Computed values

| Formula | System | Functional | Isotropic part of the nitrogen-14 hyperfine tensor [MHz] | b(¹⁴N) in A∥ = a + 2b [MHz] | ¹⁴N quadrupole coupling constant e²qQ/h [MHz] | net spin within the atom's Voronoi cell [electrons] |
|---|---|---|---|---|---|---|
| beta-silicon nitride | Cr substitutional on Si, charge +1, spin 1/2, about Cs symmetry, nucleus: N with 2 Si at 1.76 Å and 1 Cr at 1.79 Å, 1.79 Å from the atom with the most spin | DD-PBE0 on HSE06 geometries | -4.79 | 3.33 | -1.75 | 0.032 |